First-principles data

An O atom (neighbours Ga at 1.88 Å (which has 4 O), Ga at 1.92 Å (5 O), In at 2.11 Å (4 O); 3.41 Å from the defect) at an O vacancy (charge 0; the missing O was bonded to 2 In and 2 Zn; nearest metals In at 1.8 Å, In at 2.2 Å, Zn at 2.5 Å and Zn at 2.6 Å) in underdense amorphous InGaZnO<sub>4</sub> of density 5.24 g/cm³ (broadened by 1 eV, energy scale aligned to the experimental peak of ZnO) was studied in r²SCAN with a full core hole (remark: not checked against measurements; a learned potential made the glass), where its peak absorption cross section at the oxygen K edge (1st peak out of 5) equals 1.04 Mb, its σ<sub>peak</sub> (O K-edge, 2nd of 5 peaks) equals 1.03 Mb, its O K-edge XANES intensity at the top of peak 3 of 5 (as a cross section) equals 0.65 Mb, its σ<sub>peak</sub> (O K-edge, peak 4 of 5) equals 0.45 Mb and its σ<sub>peak</sub> (O K-edge, peak 5 of 5) equals 0.41 Mb.